DFT results

- interface of PbSnO$_{3}$ with Ba$_{0.5}$Sr$_{0.5}$HfO$_{3}$, pseudomorphic on PbSnO$_{3}$(001): a dielectric-dependent hybrid + spin-orbit coupling (remark: this method failed a lab check: barrier for electrons) conduction band offset of Ba$_{0.5}$Sr$_{0.5}$HfO$_{3}$ with respect to PbSnO$_{3}$ 2.04 eV
- interface of InGaSb (In content 56.25%) with InSb, pseudomorphic on In$_{0.5625}$Ga$_{0.4375}$Sb(001): HSE06 + spin-orbit coupling conduction band offset of InSb with respect to In$_{0.5625}$Ga$_{0.4375}$Sb 0.0533 eV, valence band offset of In$_{0.5625}$Ga$_{0.4375}$Sb with respect to InSb -0.113 eV, computed band gap of In$_{0.5625}$Ga$_{0.4375}$Sb 0.174 eV, computed band gap of InSb 0.115 eV